Simulation summary

TiNb2B (space group Cmcm, no. 63)
functional: r²SCAN
total magnetic moment per atom: 0.0 Bohr magnetons per atom

Li2ZnAl2(CN2)5 (space group C2221), (310) surface
functional: r²SCAN
remark: may be polar
surface energy σ: 0.7 J m-2

LiBeP (space group Pnma)
functional: HSE06
smallest HSE06 direct gap between the first and second conduction bands near the band edge (up to 5 eV): 0.00 eV
HSE06 limited electron DOS mass: 2.05 m₀

(10-12)-oriented ReRuB2 surface (space group P-6m2, no. 187)
functional: r²SCAN
surface energy σ: 3.0 J m-2

(01-15)-oriented NaY2RuIrH12 surface (space group R3m, no. 160)
functional: r²SCAN
remark: may be polar
surface energy σ: 0.8 J m-2

NbN (space group R-3m, no. 166)
functional: PBEsol
D_calc: 8.47 g/cm^3
energy relative to the most stable decomposition products: 101 meV atom⁻¹
density of states at the Fermi level: 0.48 per eV per atom
measured: NbN (δ, cubic, Fm-3m): density = 8.3 g/cm³

PtSbAs (space group Pca21), temperature: 300
functional: r²SCAN
c-axis lattice thermal conductivity at 300 K from the Boltzmann transport equation with r2SCAN: 17.86 W/(m·K)

Y3ScO6 (space group R-3)
functional: HSE06
computed minimum direct energy gap: 6.23 eV
computed E_g^SOC: 6.21 eV
D_calc: 4.83 g/cm^3
energy relative to the most stable decomposition products: -5 meV atom⁻¹